Simulation summary

* P substituting for W in free-standing monolayer 2H-WS₂: HSE06 (remark: not checked against measurements) formation energy when neutral (from black P and bcc W) 5.68 eV
* rutile GeO2 (P42/mnm), Ag on Ge's site, charge -1, spin 1, about D2h symmetry, nucleus: O with 2 Ge at 1.82 Å and 1 Ag at 2.04 Å, 2.04 Å from the atom with the most spin, mean of 2 alike: HSE06 principal ¹⁷O hyperfine value (smallest in size) -46.0 MHz, principal ¹⁷O hyperfine value (middle in size) -46.4 MHz, principal ¹⁷O hyperfine value (largest in size) -81.3 MHz, core-polarization part of the isotropic ¹⁷O hyperfine coupling 8.77 MHz
* regular silicon–oxygen bond near the interface of SiO₂ on the polar faces of 4H-SiC (model 4), 1.4 Å into the amorphous SiO2 from interface 1, the Si face, (0001), of 4H-SiC against SiO2, total charge 0, reaction: Si-O + H2O → Si-OH + H-O: HSE06 + transition-state theory with a kT/h prefactor (remark: one path at one site in one model; not checked against measurements) log10 of the zero-point-corrected forward rate per second (at 125 °C) -4.5, log10 of the zero-point-corrected forward rate per second (at 400 °C) 2.9, log10 of the zero-point-corrected reverse rate per second (at 125 °C) 6.5, log10 of the zero-point-corrected reverse rate per second (at 400 °C) 9.3
* inward diffusion of O at the Si/Ti-terminated C54-TiSi₂(131) surface, axes a < b < c, the most weakly bound atom of an adsorbed layer of 9.5 O atoms/nm² (7 per cell), with the others left on the surface, from its most stable site up to 2.15 Å deep to that 2.15 to 4.3 Å deep: r2SCAN+rVV10 on rescaled rev-vdW-DF2 geometries (remark: not checked against measurements; a lower route may have been missed; not the effective barrier, as the route passes a lower minimum that would trap the atom) energy of the saddle point relative to the starting site (without zero-point energy) 2.48 eV
* O vacancy near the amorphous Al₂O₃/amorphous SiO₂ interface, at a depth of 3.2 Å in amorphous Al₂O₃ from interface 2, 3-fold coordinated by Al: HSE06 (remark: one site in one model; a metastable level; not converged with the cell's size; an unsure charge correction; a lower structure may be missing; this method missed its lab check) transition level above valence band of amorphous Al2O3 (+2/+1) 4.16 eV, transition level below conduction band of amorphous Al2O3 (+2/+1) 1.28 eV, transition level above valence band of amorphous SiO2 (+2/+1) 4.64 eV, transition level below conduction band of amorphous SiO2 (+2/+1) 2.83 eV
* silicon carbide (SiC) (P6₃mc), carbon recoil atom, 4H polytype, single trajectory of a 97.2 eV PKA on one of the inequivalent sites, coordinated by 4 Si, 192-atom supercell at 0 K, recoil direction about 3° from [0001̄] and 3° from the direction to a bonded neighbor, impact parameter 0.1 Å with the Si atom 1.9 Å ahead: r2SCAN molecular dynamics number of vacant C sites left 1, number of vacant Si sites left 0.00, number of atoms left out of place (interstitial, shifted or on another element's site) 4, number of atoms that took a like atom's site 1, final distance of the struck atom from its site 2.3 Å
* amorphous oxide of In and Ga in the atomic ratio 1:5, Ga atom (neighbours O at 1.90, 1.90, 1.91, 1.99 and 2.09 Å; nearest metal Ga at 2.92 Å; 4.23 Å from the defect) at an O vacancy holding one H (charge 0; as H on metal; the missing O was bonded to 4 Ga; nearest metals Ga at 1.9 Å, Ga at 2.1 Å, Ga at 2.5 Å, Ga at 2.5 Å and Ga at 2.6 Å): LAK on r2SCAN geometries (remark: a learned potential made the glass; it may ionize in a larger cell; this form is never the stable one in HSE06) net s spin on the atom (in its PAW sphere) 0.010 electrons, net p spin on the atom (in its PAW sphere) 0.006 electrons, net d spin on the atom (in its PAW sphere) 0.001 electrons
* Os (P63/mmc), Au migration by the vacancy mechanism, on Os's site, paired with a vacancy of Os: PBEsol on r2SCAN geometries (remark: the same calculation in r2SCAN missed its lab check on differences between solutes) activation energy of diffusion with equilibrium vacancies 6.12 eV, activation energy of diffusion at a fixed vacancy concentration 2.64 eV
* Pca2₁ Hf₀.₅Zr₀.₅O₂ with 3.12% Zn on cation sites, compensated by vacancies on 1.56% of O sites, in-plane lattice fixed to the polar phase's (001) plane at +2% biaxial strain, most stable orientation of this phase, one Zr₁₆Hf₁₅ZnO₆₃ special quasirandom structure: HSE06 on r2SCAN+rVV10 geometries (remark: not checked against measurements) theoretical band gap (counting any defect levels) 5.15 eV
* amorphous oxide of Ga and Zn in the atomic ratio 2:1, O atom (bonded to 2 Ga and 1 Zn; 3.24 Å from the defect) at an O vacancy (charge 0; the missing O was bonded to 2 Ga and 2 Zn; nearest metals Zn at 1.6 Å, Zn at 1.6 Å, Ga at 1.9 Å, Ga at 2.5 Å and Ga at 3.5 Å): LAK on r2SCAN geometries (remark: such values missed their lab check; a learned potential made the glass) quadrupole coupling C_Q of ¹⁷O 4.85 MHz
* clean TiN(100), surface N atom (bonded to 5 Ti, and to C of the adsorbate; 0.1 Å below the adsorbate-free surface's top heavy atom) beside intact adsorbed CF, θ = 0.86 nm⁻²: PBEsol ΔSCF on r2SCAN+rVV10 geometries (remark: its lab check passed, but had no case like this; at best metastable, as a reacted form is lower) core-level N 1s binding energy (from the Fermi level, calibrated to one measured line) 398.18 eV, core-level N 1s binding-energy shift (relative to the substrate's own line) 0.75 eV
* amorphous mixed oxide of indium, gallium and zinc in the atomic proportions 2:3:1, O atom (neighbours Ga at 1.83 Å (which has 5 O), Ga at 1.96 Å (5 O), In at 2.26 Å (5 O)), defect-free melt-quenched model 1, after rearrangement to a lower-energy configuration, 1 eV broadening, energies calibrated against the measured peak of ZnO: r2SCAN with a full core hole (remark: such values missed their lab check; a learned potential made the glass) onset of the O K-edge absorption (where the cross-section reaches 0.25 Mb) 531.71 eV, centroid of the O K-edge absorption (over 528 to 548 eV) 538.37 eV, peak energy of the O K-edge absorption (1st of 2 peaks) 534.1 eV, peak energy of the O K-edge absorption (2nd of 2 peaks) 538.8 eV
* Ta₂O₅ (amorphous), reaction Ta-O + HCl → Ta-Cl + H-O of one molecule with one Ta-O bond, after reaction, site: 1.92 Å Ta–O bond selected for low product energy, Ta coordinated by 5 O, leaving O by 2 Ta, angle to the bond 132°: r2SCAN+rVV10 (remark: a learned potential made the glass; other bonds change too; the molecule splits at another bond first; the attacked bond doesn't fully break) Bader charge of the attacked Ta 2.93 e, Bader charge of the leaving O -1.31 e, Bader charge of the molecule's Cl -0.62 e, Bader charge of the transferred H 0.66 e
* baddeleyite-type hafnia, Hf-site vanadium, charge -2, spin 3/2, about C1 symmetry, nucleus: O with 3 Hf at 2.09 to 2.21 Å and 1 V at 2.28 Å, 2.28 Å from the atom with the most spin: r2SCAN on HSE06 geometries quadrupole coupling eQVzz/h of ¹⁷O 0.41 MHz, net spin on the atom (in its Voronoi cell) 0.033 electrons
* saturated AlN(101̄0) with one Al–OH bond per topmost Al and one N–H bond per topmost N, those unreacted N-H bonds that were held in place (6 per cell) around the step O-H* + SiMe3(NMe2) → O-SiMe3* + HNMe2, cell covering 0.9 square nanometres: finite-field PBEsol (remark: not checked against measurements; the product may have lower forms; each bond is taken as a local mode) summed infrared intensity of their stretches (after the step, field normal to the surface) 117 km/mol
* amorphous Ga-Zn oxide (Ga:Zn = 5:1), Zn atom (bonded to 4 O; 3.21 Å from the defect) at interstitial H (charge -1; as a hydroxyl; nearest metals Ga at 2.4 Å, Ga at 2.6 Å, Zn at 2.7 Å, Ga at 3.0 Å and Ga at 3.2 Å): r²SCAN (remark: not checked against measurements; a learned potential made the glass; metals trap two of the electrons; includes a lasting rearrangement of the glass; without the cell's charged background, about 0.2 eV higher per unit of positive charge; with the core hole its sign may differ) initial-state Zn 1s binding-energy shift (relative to its element's mean in the defect-free film) 0.24 eV, initial-state Zn 1s binding-energy shift (relative to the same atom without the defect) 0.10 eV
* short-circuited Ir(110)/HfO₂(100)/Ir(110) capacitor with a tetragonal (P42/nmc) film, 8 cation planes thick, clamped to the polar phase's lattice, pseudocubic indices, fourfold axis in the plane along the polar phase's long axis, fcc Ir strained to fit the film, abrupt single-domain model, at the narrower of its two interfaces: r2SCAN+rVV10 (remark: not checked against measurements; the film reconstructed here) distance from the film's outermost cations to the electrode's first plane 2.71 Å, buckling of the electrode's first plane 0.31 Å, Bader charge of the nearer half of the electrode -0.06 e/nm², mean Bader charge of the film's outermost O -1.18 e, greatest height of the film's O beyond its outermost cations 1.00 Å
* wurtzite ZnS containing 8.33 at.% calcium relative to total cations, zero external stress, single Zn₄₄Ca₄S₄₈ SQS cell, lowest-lying free (unconstrained) switching path found, 48-f.u. cell: r2SCAN+rVV10 volume per cation site (at the transition state) 40.91 Å³, c/a ratio (at the transition state) 1.601, theoretical band gap (at the transition state) 2.66 eV
* tantalum mononitride (TaN) (P6̄m2), brittle cleavage along a (101̄0) sheet of Pt solutes occupying Ta lattice sites, WC-type structure, 2.95 Pt per nm² or 1 per 4 primitive cells of the plane, neutral cell, cut between atomic planes 1.70 Å apart, with N outermost on one side and Ta on the other, with Pt on the relaxed surface after cleaving: r²SCAN (remark: r2SCAN probably overstates the clean faces' magnetism; the clean faces are a reconstruction, which may need heat to form) work function (of the face with Pt, on the side cut with Ta outermost) 4.61 eV
* rhombohedral LN (R3c), Ni_{Nb}: HSE06 (remark: less sure for a partly filled d or f shell; a charge may not be stable; the host's gap is unsure; this method missed its lab check) transition level above valence band (+2/+1) 1.39 eV, transition level below conduction band (+2/+1) 3.74 eV, transition level above valence band (+1/-3) 1.78 eV, transition level below conduction band (+1/-3) 3.35 eV
* amorphous Ni₅₀Ta₅₀ with one Ni atom replaced by Ge, avg. over sites: r²SCAN (remark: not checked against measurements; a learned potential made the glass; only 2 sites gave a value; sites were chosen for an easy hop of the host's atom) binding energy to a neighbouring Ni vacancy (positive if they attract) 0.09 eV, barrier to hop into a neighbouring Ni vacancy 1.28 eV
* antipolar Pbca phase of ZrO₂ with uncompensated oxygen vacancies at 1.56% of the oxygen sites, sharing the in-plane lattice of the polar phase's (111) film at 0% biaxial strain, in the orientation where its own energy is lowest, Zr₃₂O₆₃ computational cell: r²SCAN (remark: not checked against measurements) shortest edge of the pseudocubic cell 5.056 Å, middle edge of the pseudocubic cell 5.090 Å, longest edge of the pseudocubic cell 5.275 Å
* anatase TiO₂(001) hydroxylated to 4.7 terminal OH groups/nm², surface Ti atom (bonded to 5 O, and to F of the adsorbate; 1.5 Å below the adsorbate-free surface's top heavy atom) beside reacted HF (split into F (on Ti) and H (on O)), θ = 0.78 nm⁻²: r2SCAN ΔSCF on r2SCAN+rVV10 geometries (remark: its lab check passed, but had no case like this; the real surface's full reconstruction is left out; other products may be lower; less sure for a transition metal in a compound) core-level Ti 2p3/2 binding-energy shift (relative to the substrate's own line) -0.02 eV, initial-state part of the Ti 2p3/2 shift (relative to the substrate's own line) -0.31 eV, final-state (screening) part of the Ti 2p3/2 shift (relative to the substrate's own line) 0.29 eV
* amorphous In-Ga oxide (In:Ga = 1:2), O atom (bonded to 1 In and 2 Ga; 2.54 Å from the defect) at interstitial H (charge -1; as H on metal; nearest metals Ga at 1.6 Å, Ga at 2.2 Å, Ga at 2.6 Å, In at 2.8 Å and Ga at 3.1 Å): HSE06 on r2SCAN geometries (remark: such values missed their lab check; a learned potential made the glass; usually not the lowest form at this charge) quadrupole coupling C_Q of ¹⁷O 5.73 MHz